{"formula": "V2Ni3", "sg": "I4/mmm", "case": "at the lattice parameters of V2Pd3", "xc": "r2SCAN+rVV10", "density of states within about 0.2 eV of the Fermi level [states/eV per atom]": 1.251}
{"formula": "In3AsSb2", "sg": "P3m1", "xc": "DFT (r2SCAN)", "density of states within about 0.2 eV of the Fermi level [states/eV per atom]": 0.029, "shear modulus (Hill average) [GPa]": 23.81, "Young's modulus (Hill average) [GPa]": 61.19, "elastic constant C11 [GPa]": 83.32, "elastic constant C12 [GPa]": 31.20, "elastic constant C13 [GPa]": 26.73}
{"formula": "Ga5N2P2As", "sg": "R3m", "xc": "hybrid DFT (HSE06)", "density of states within about 0.2 eV of the Fermi level [states/eV per atom]": 0.044}
{"formula": "NbLiCu4", "sg": "F-43m", "xc": "r2SCAN+SOC", "density of states within about 0.2 eV of the Fermi level [states/eV per atom]": 0.651}
{"formula": "BaLaZn2Sn2", "sg": "P-3m1", "case": "on the lattice of BaSrZn2Sn2", "xc": "DFT (r2SCAN)", "density of states within about 0.2 eV of the Fermi level [states/eV per atom]": 0.427, "Drude plasma energy (mean over directions) [eV]": 2.179, "Drude plasma energy (in the basal plane) [eV]": 2.656, "resistivity times mean free path, ρλ (mean over directions) [10⁻¹⁶ Ω m²]": 34.28, "resistivity times mean free path, ρλ (in the basal plane) [10⁻¹⁶ Ω m²]": 23.17}
{"formula": "Ta3W5", "sg": "I-4m2", "xc": "rev-vdW-DF2", "density of states within about 0.2 eV of the Fermi level [states/eV per atom]": 0.437}
{"formula": "VInO2", "sg": "R-3m", "xc": "vdW-DF-C09", "density of states within about 0.2 eV of the Fermi level [states/eV per atom]": 0.789, "mean Fermi velocity [10⁵ m/s]": 2.160, "spin polarisation near the Fermi level [%]": 82.98, "largest spin moment on one atom [μB]": 1.517}
{"formula": "BaCu2", "sg": "Fd-3m", "xc": "WC", "density of states within about 0.2 eV of the Fermi level [states/eV per atom]": 0.358}
{"formula": "BaAgGa3", "sg": "I4mm", "xc": "hybrid DFT (HSE06)", "density of states within about 0.2 eV of the Fermi level [states/eV per atom]": 0.363}
{"formula": "TaNi", "sg": "P4/nmm", "xc": "SCAN", "density of states within about 0.2 eV of the Fermi level [states/eV per atom]": 0.502, "mean Fermi velocity [10⁵ m/s]": 4.681}
{"formula": "ordered Ta0.5Nb1.5Se", "sg": "P4mm", "case": "ε_biax = +3% in the (001) plane, all other strains zero", "xc": "r2SCAN+D3(BJ)", "density of states within about 0.2 eV of the Fermi level [states/eV per atom]": 0.554, "energy relative to the unstrained cell [meV/atom]": 37.24, "mean in-plane stress, positive in tension [GPa]": 9.950}
{"formula": "Y2CoPtB", "sg": "P4/mmm", "case": "+3% biaxial strain parallel to (110)", "xc": "DFT (PBEsol)", "density of states within about 0.2 eV of the Fermi level [states/eV per atom]": 0.700, "energy relative to the unstrained cell [meV/atom]": 20.53, "mean in-plane stress, positive in tension [GPa]": 5.926}
{"formula": "Ta2B", "sg": "R3m", "xc": "DFT (PBEsol)", "density of states within about 0.2 eV of the Fermi level [states/eV per atom]": 0.616, "Drude plasma energy (mean over directions) [eV]": 3.801, "Drude plasma energy (in the basal plane) [eV]": 4.530, "Drude plasma energy (along c) [eV]": 1.514, "resistivity times mean free path, ρλ (mean over directions) [10⁻¹⁶ Ω m²]": 13.55, "resistivity times mean free path, ρλ (in the basal plane) [10⁻¹⁶ Ω m²]": 9.775}
{"formula": "columbium", "sg": "Fddd", "xc": "TM", "density of states within about 0.2 eV of the Fermi level [states/eV per atom]": 1.121, "mean Fermi velocity [10⁵ m/s]": 5.538}
{"formula": "LaCo3Pd2", "sg": "Cmmm", "case": "under uniaxial strain of -1% in the [010] direction", "xc": "DFT (r2SCAN)", "density of states within about 0.2 eV of the Fermi level [states/eV per atom]": 0.856, "spin polarisation near the Fermi level [%]": -67.71, "largest spin moment on one atom [μB]": 1.915, "energy relative to the unstrained cell [meV/atom]": 0.649, "uniaxial stress, positive in tension [GPa]": -0.962}
{"formula": "SiGe", "sg": "P63/mmc", "xc": "vdW-DF-cx", "density of states within about 0.2 eV of the Fermi level [states/eV per atom]": 0.349, "mean Fermi velocity [10⁵ m/s]": 11.70, "energy relative to the zinc blende structure [meV/atom]": 271.2}
{"formula": "HfTiSi", "sg": "P4/nmm", "case": "under uniaxial strain of +2.4% in the [110] direction", "xc": "DFT (LDA)", "density of states within about 0.2 eV of the Fermi level [states/eV per atom]": 0.788, "energy relative to the unstrained cell [meV/atom]": 6.218, "uniaxial stress, positive in tension [GPa]": 5.360}
{"formula": "RhSb", "sg": "P6_3/mmc", "xc": "vdW-DF", "density of states within about 0.2 eV of the Fermi level [states/eV per atom]": 0.607, "mean Fermi velocity [10⁵ m/s]": 6.107}
{"formula": "MnNi5", "sg": "P4/mmm", "xc": "DFT (r2SCAN)", "remark": "not the ground state", "density of states within about 0.2 eV of the Fermi level [states/eV per atom]": 0.906, "spin polarisation near the Fermi level [%]": -65.73, "largest spin moment on one atom [μB]": 3.695}
{"formula": "HfNi2Si2", "sg": "I4/mmm", "xc": "HSEsol", "density of states within about 0.2 eV of the Fermi level [states/eV per atom]": 0.314}
{"formula": "LaLiAuAg", "sg": "R3m", "xc": "HSE03", "density of states within about 0.2 eV of the Fermi level [states/eV per atom]": 0.755, "mean Fermi velocity [10⁵ m/s]": 3.094}
{"formula": "FeCu4S4", "sg": "I-42m", "case": "under uniaxial strain of +1% in the [001] direction", "xc": "DFT (PBEsol)", "density of states within about 0.2 eV of the Fermi level [states/eV per atom]": 0.344, "spin polarisation near the Fermi level [%]": 87.48, "largest spin moment on one atom [μB]": 2.903, "energy relative to the unstrained cell [meV/atom]": 0.372, "uniaxial stress, positive in tension [GPa]": 0.696}
{"formula": "NiAs-type SnCu", "case": "ε_biax = +2% in the (0001) plane, all other strains zero", "xc": "DFT (LDA)", "density of states within about 0.2 eV of the Fermi level [states/eV per atom]": 0.339, "mean Fermi velocity [10⁵ m/s]": 11.62}
{"formula": "Ca2Au3Ga", "sg": "Pmm2", "case": "at the lattice parameters of Ba2Au3Ga", "xc": "hybrid DFT (HSE06)", "remark": "doubtful", "density of states within about 0.2 eV of the Fermi level [states/eV per atom]": 0.448}